Calculated properties

When Sc on Hf's site next to a vacancy of O in HfZrO4 (Pc) (on the O site with 2 Hf + 2 Zr neighbours at a mean 2.19 Å, net spin 1 μB at charge 0 and 0 μB at charge -1, in a metastable form at charge 0) is calculated with DD-r2SCAN, the transition level above valence band (0/-1) is 4.50 eV and the transition level below conduction band (0/-1) is 1.83 eV.
When C_N at the (111) CTB with a cation twin plane in zirconium mononitride (ZrN) (Fm-3m) is calculated with DFT (r2SCAN) (remark: not checked against measurements; the reference site may not be converged), the segregation energy (on the site nearest the fault plane, negative if bound) is 0.083 eV, the segregation energy (on the lowest site near the fault, negative if bound) is -0.038 eV and the change in the fault energy per 1% of sites (estimated for a dilute random solution) is 3.0 mJ/m².